DFT results

According to r2SCAN+rVV10, the etch step *MoO2 + *O → MoO3(g) (the Mo is an adatom, and takes O from the terrace) on Mo(110) whose terrace holds 0.9 O atoms per nm² (surface unit cell of 1.12 nm²) (remark: not checked against measurements) has an energy of reaction with the products at infinite separation of 7.58 eV, an energy of reaction to the adsorbed products, desorption energy not included of 0.86 eV and a ΔE_des of the gaseous product of 6.72 eV.
According to HSE06-D3(BJ)//r2SCAN+rVV10, the reaction Si-H* + SiMe3(NMe2) → Si-SiMe3* + HNMe2 (SiMe3(NMe2) = (dimethylamino)trimethylsilane) on (110) face of silicon in which every outermost atom carries one hydrogen atom (1.25 nm² surface unit cell) (remark: not checked against measurements) has a reaction energy from the separated reactants to the adsorbed products of -0.22 eV, a ΔE_r for non-interacting reactants going to non-interacting products of 0.13 eV and an energy required to desorb the gaseous product of 0.35 eV.
At the rev-vdW-DF2 level, the reaction Ru(tmm)(CO)2* → Ru(tmm)(CO)* + CO* on Ru(10-11) (tmm: trimethylenemethane) (remark: this method puts whole depositions too far uphill) shows a reaction energy for separately adsorbed reactants and products of -0.38 eV.
At the rev-vdW-DF2 level, the step SiF(ad) + H(ad) → HF(ad) + Si(ad) on the Si termination of IrSi(011) in the b < a < c cell setting (remark: not checked against measurements) shows a reaction energy for separately adsorbed reactants and products of 1.47 eV.
At the RPBE//rev-vdW-DF2 level, *Al(CH3)F2 → *Al(CH3)F + *F on the Al/Co-terminated CoAl(110) facet (remark: this method puts whole depositions too far uphill) shows a reaction energy for separately adsorbed reactants and products of 0.60 eV.
At the optB88-vdW//rev-vdW-DF2 level, Al(C2H5)3(ads) + TiF4(ads) → Al(C2H5)3F(ads) + TiF3(ads) on Al-terminated γ-TiAl(110) (remark: this method puts whole depositions too far uphill) shows a reaction energy for separately adsorbed reactants and products of 0.40 eV.
According to RPBE//rev-vdW-DF2, *CH3CH2CH2CH3 → *CH3CH2CH2CH2 + *H on the Al/Ni-terminated NiAl(110) facet (remark: not checked against measurements) has a reaction energy for separately adsorbed reactants and products of 1.18 eV.
At the r2SCAN+rVV10 level, the reaction [C6H6N]* + GaMe3 → Me* + [C6H6N]GaMe2 (GaMe3 = trimethylgallium) at a full inhibitor layer of aniline (bound by aniline + OH* → C6H6N* + H2O; 4.5 per nm²), less one molecule per cell, on amorphous Al2O3 film surface with an areal OH density of 7.2/nm² (1.11 nm² surface unit cell) (remark: not checked against measurements; one patch of a glass that a learned potential made; the slab has a lower form) shows a reaction energy from the separated reactants to the adsorbed products of 0.33 eV and a ΔE_r for non-interacting reactants going to non-interacting products of 0.70 eV.
According to rev-vdW-DF2//r2SCAN+rVV10, the reaction O-H* + Hf(NMe2)4 → O-Hf(NMe2)3* + HNMe2 (Hf(NMe2)4 = tetrakis(dimethylamido)hafnium) at a full inhibitor layer of butanethiol (bound by BuSH + OH* → C4H9S* + H2O; 2.7 per nm²), less one molecule per cell, on amorphous TiO2 film surface with an areal OH density of 4.1/nm² (1.46 nm² surface unit cell) (remark: not checked against measurements; one patch of a glass that a learned potential made) has a reaction energy from the separated reactants to the adsorbed products of -2.37 eV and a ΔE_r for non-interacting reactants going to non-interacting products of -1.62 eV.
According to rev-vdW-DF2//r2SCAN+rVV10, the reaction N-SiH2I* + H → N-SiH2* + HI (ligand's removal by a hydrogen atom; following N-H* + SiH2I2 → N-SiH2I* + HI; the grafted Si is bonded to one NH of the surface) on β-Si3N4(0001) surface with 6.0 NH2/nm² and 6.0 NH/nm² (1.50 nm² surface cell) (remark: not checked against measurements) has a final-state energy with the by-product desorbed, referenced to the isolated reactants of 0.13 eV, an energy of the adsorbed products relative to the separated reactants, prior to desorption of -0.14 eV and a volatile by-product desorption energy of 0.27 eV.
According to RPBE//rev-vdW-DF2, the reaction CH2C(O)O* + O* → CHC(O)O* + OH* on Ir(111) (remark: not checked against measurements) has a reaction energy for separately adsorbed reactants and products of 0.13 eV.
According to rev-vdW-DF2, the reaction AlH2(Me-amd)* → AlH(Me-amd)* + H* on Al/Ir-terminated IrAl(110) (Me-amd: N,N'-dimethylacetamidinate) (remark: this method puts whole depositions too far uphill; a bond is so stretched that an adsorbate may be little more than its pieces) has a reaction energy for separately adsorbed reactants and products of -0.15 eV.
According to r2SCAN+rVV10//rev-vdW-DF2, *HCN → *CN + *H on C54-TiSi2(111) (Si-terminated) (remark: not checked against measurements; the surface itself rearranges) has a reaction energy for separately adsorbed reactants and products of 0.61 eV.
At the rev-vdW-DF2 level, SiCl3N(CH3)2(ads) → SiCl2N(CH3)2(ads) + Cl(ads) on TiSi(210) (Si termination, b < c < a setting) (remark: not checked against measurements) shows a reaction energy for separately adsorbed reactants and products of -1.51 eV.
At the rev-vdW-DF2 level, the reaction cyclo[CH(SiH)CHCHCHCH]* → cyclo[CH(Si)CHCHCHCH]* + H* on Si-terminated hexagonal MoSi2(10-11) (remark: not checked against measurements) shows a reaction energy for separately adsorbed reactants and products of -0.52 eV.
According to HSE06-D3(BJ)//r2SCAN+rVV10, the reaction CH3* + H* → CH4(g) (recombinative desorption) at two neighbouring top atoms (B-CH3 and Ga-H) on otherwise H-terminated GaN(0001) (θ(H) = 3/4, in-plane cell area 1.05 nm²) (remark: not checked against measurements) has an overall reaction energy, products separated of 1.55 eV, an E_rxn, adsorbed final state, no desorption of 1.22 eV and an energy of desorption of the gaseous product of 0.33 eV.
At the optB88-vdW//rev-vdW-DF2 level, the reaction Ti(CH3)2(Cp)* → Ti(CH3)2* + (Cp)* on Al-terminated Al3Ti(110) (remark: this method puts whole depositions too far uphill) shows a reaction energy for separately adsorbed reactants and products of 0.53 eV.
At the optB88-vdW//rev-vdW-DF2 level, the reaction CH3CH2OH* → CH3CHOH* + H* on Rh(111) precovered with 9.9 CO per nm² (1.01 nm² cell) (remark: not checked against measurements; includes a transfer of charge that depends on the cell, and is probably overstated) shows a reaction energy for separately adsorbed reactants and products of 0.07 eV.
According to RPBE//rev-vdW-DF2, the reaction MoOCl4* + SiI3* → MoOCl3* + SiClI3* on the Si-terminated Mo3Si(110) surface (remark: this method puts whole depositions too far uphill) has a reaction energy for separately adsorbed reactants and products of 0.13 eV.
According to rev-vdW-DF2//r2SCAN+rVV10, the reaction O-H* + Ru(EtCp)2 → O-Ru(EtCp)* + EtCpH (Ru(EtCp)2 = bis(ethylcyclopentadienyl)ruthenium) at a full inhibitor layer of butanethiol (bound by BuSH + OH* → C4H9S* + H2O; 5.2 per nm²), less one molecule per cell, on amorphous InGaZnO4 film surface with an areal OH density of 6.9/nm² (1.16 nm² surface unit cell) (remark: not checked against measurements; a spectator ligand has slipped on or left its metal; one patch of a glass that a learned potential made; the reference layer relaxed to a lower form; the slab has a lower form) has a reaction energy from the separated reactants to the adsorbed products of 3.27 eV.
According to RPBE//rev-vdW-DF2, the reaction acac* + NH3* → Hacac* + NH2* on Pt(111) (Hacac: acetylacetone (enol), acac: acetylacetonate) (remark: not checked against measurements) has a reaction energy for separately adsorbed reactants and products of 0.45 eV.
According to RPBE//rev-vdW-DF2, the elementary step CH3C(C)CH3* + * → CH3C(C)CH2* + H* on W(110) (remark: not checked against measurements) has a reaction energy for separately adsorbed reactants and products of -0.53 eV.
According to r2SCAN+rVV10//rev-vdW-DF2, the reaction cyclo[CH2CH2CH2CH2CH2]* → cyclo[CH2CH2CH2CH2CH]* + H* on Si-terminated ZrSi2(021) (axes c < a < b) (remark: not checked against measurements) has a reaction energy for separately adsorbed reactants and products of -0.90 eV.
At the HSE06-D3(BJ)//r2SCAN+rVV10 level, the etch step (*Ge)2(*SiF)GeF + H(g) → (*Ge)2GeHF + *SiF• (H• breaking the Ge-Si dimer bond, from the Ge side) on 2×1-reconstructed Si0.5Ge0.5(100) surface, one F per dimer atom (surface unit cell of 1.22 nm²) (remark: not checked against measurements; one random arrangement of the alloy) shows a ΔE_rxn (separated reactants → product) of -1.23 eV and a ΔE_rxn (separated reactants → product, most favourable site found) of -1.36 eV.